Computed values

DFT-r2SCAN run on CoNi7Si8 in P-1 finished: density = 6.08 g/cc, energy above the lowest-energy combination of other phases = 2 meV atom⁻¹, cohesive energy Ec = 5.14 eV/atom, electronic DOS g(EF) = 0.24 per eV per atom
DFT-r2SCAN run on Ca3Pt2P3 in Cmcm, (021) surface finished: workfunction = 2.3 eV
DFT-HSE06 run on alpha-Zn3(PO4)2 finished: calculated minimum direct energy gap = 5.58 eV
DFT-r2SCAN run on orthorhombic YOS in Cmce finished: net magnetization = 0.0 μB/atom
r2SCAN+rVV10 run on monoclinic Ba3Sn2As4 in P21/c finished: net magnetization = 0.0 μB/atom
r2SCAN+rVV10 run on tetragonal Ti6ON2 in P42/mnm finished: atomic volume = 12 A^3/atom
DFT-r2SCAN run on orthorhombic V2B3(101) surface in Cmcm finished: surface energy γ = 3.0 J/m2
r2SCAN, against HSE06's band edges run on Mg2GeSiN4 in Pmn21, interstitial Al finished: ionization energy of the deepest defect level, measured from the nearer band edge = 1.86 eV
the study of doping limits (r2SCAN, against HSE06's band edges) run on Cu2MgSnSe4 in I-42m finished: p-type doping limit above the VBM = 0.22 eV, upper limit of the Fermi level under n-type doping, measured down from the CBM = 0.23 eV
DFT-r2SCAN run on orthorhombic LaIrO3 in Pnma finished: bulk modulus K = 202 GPa
the study of adsorption in HSE06 (starting from r2SCAN's structures) run on Ti3MoIr2 in Cmmm, (010) surface finished: adsorption energy E_ads of H at the HSE06 level = -1.075 eV
r2SCAN+rVV10 run on cubic CaLa12Ni6 in Im-3 finished: density = 6.23 g/cc, energy above the lowest-energy combination of other phases = 31 meV atom⁻¹, cohesive energy Ec = 4.50 eV/atom, electronic DOS g(EF) = 1.29 per eV per atom
DFT-r2SCAN run on orthorhombic Y3VO6 in Cmc21 finished: atomic volume = 13 A^3/atom
DFT-r2SCAN run on monoclinic Sr17Cu18AgP18(111) surface in C2 finished: surface energy γ = 0.9 J/m2
DFT-r2SCAN run on tetragonal Co4Zn(121) surface in I4/m (remark: on (121), next to Co) finished: activation barrier Ea for dissociative adsorption of H2O(g) calculated with the r2SCAN functional = 0.33 eV, activation barrier Ea for H2O(ads) dissociation calculated with the r2SCAN functional = 0.77 eV, r2SCAN transition-state energy for H2O dissociation = 0.329 eV, dissociative chemisorption energy of H2O with fragments on neighbouring sites at the r²SCAN level = -1.16 eV
a learned potential, on slabs that it relaxed and DFT didn't run on Ag2HgSnTe4 in I-42m, face: (0 0 1) finished: area-weighted surface energy of the Wulff shape (MLIP-relaxed slabs, no DFT relaxation) = 0.37 J/m2, percentage area of the dominant form in the equilibrium habit, from slabs optimised with a machine-learned interatomic potential and not DFT = 38 %, flatness of the equilibrium crystal shape from slabs relaxed with a machine-learning potential rather than DFT = 1.19, equilibrium morphology elongation (slabs optimised with an ML potential, not with DFT) = 1, sphericity of the equilibrium crystal shape from slabs relaxed with a machine-learning potential rather than DFT = 0.93, area fraction of {001} facets in the Wulff shape (MLIP-relaxed slabs, no DFT relaxation) = 26.6 %